When a neutral P vacancy defect in rhombohedral Sc2PBi [R-3m] (28-atom host supercell, chemical potentials taken from the elemental phases) is calculated with r2SCAN+D3(BJ)-ATM, the E_f is 4.29 eV.
We ran r²SCAN on a neutral Ge vacancy defect in tetragonal germanium monophosphide (32-atom simulation cell, Ge-rich chemical potentials) (remark: doubtful) and found that its E_f is 1.19 eV.